DFT results

Q: What does HSE06 ΔSCF on r²SCAN geometries give for an O atom (of a hydroxyl; neighbours Ga at 1.92 Å (which has 4 O), Ga at 1.96 Å (4 O); H at 0.967 Å; 0.97 Å from the defect) at an O vacancy holding two H (charge +2; as one H on metal and a hydroxyl; the missing O was bonded to 2 In and 1 Ga; nearest metals Ga at 1.7 Å, In at 2.0 Å, In at 2.4 Å, Ga at 3.3 Å and Zn at 3.8 Å) in amorphous InGaZnO4 of low density (4.75 g/cm³) (remark: a learned potential made the glass; without the cell's charged background, about 0.2 eV higher per unit of positive charge)?
A: The core-level O 1s binding-energy shift (relative to its element's mean in the defect-free film) is 2.56 eV.